{"compound": "RbIBr", "space_group": "Cm, #8", "method": "r2SCAN", "K_0 [GPa]": 9}
{"compound": "HfMoZr2Si4", "space_group": "Pmmm, #47", "system": "using the HfMoW2Si4 cell parameters", "method": "HSE06", "density of electronic states g(E) within roughly 0.2 eV on either side of the Fermi level [states/eV per atom]": 0.372}
{"compound": "Ba3ZrTi2O9", "space_group": "Amm2", "method": "HSE06", "theoretical direct band gap [eV]": 3.638}
{"compound": "CaPt2ZnGe", "space_group": "P4/nmm, #129", "method": "HSE06", "theoretical band gap [eV]": 0.0}
{"compound": "Ti3NbCo4", "space_group": "R-3m, #166", "method": "PBEsol", "density of electronic states g(E) within roughly 0.2 eV on either side of the Fermi level [states/eV per atom]": 0.999, "spin polarization P close to the Fermi level [%]": 5.05, "maximum spin magnetic moment on a single atom [μB]": 0.330}
{"compound": "AgHF2", "space_group": "P6_3/mmc, #194", "system": "(0001) in-plane biaxial strain of +0.8%", "method": "HISS", "V/N [Å^3/atom]": 15}
{"compound": "C12H24N2Se2", "space_group": "P-1, #2", "method": "rVV10", "lowest optical phonon frequency at Γ (imaginary shown as negative) [cm-1]": 39.99}
{"compound": "Se", "space_group": "Pm-3m, #221", "measured": "Se (amorphous): Young's modulus 10.3 GPa (293 K), Poisson's ratio 0.33; Se (gray, P3121): shear modulus 6.46 GPa", "method": "MACE-MPA-0 (machine-learned potential)", "shear modulus (VRH average) [GPa]": 14.36, "polycrystalline Young's modulus (Hill) [GPa]": 40.26, "C11 [GPa]": 96.56, "C12 [GPa]": 53.73, "C44 [GPa]": 10.94, "Voigt-Reuss-Hill Poisson ratio ν_VRH": 0.401}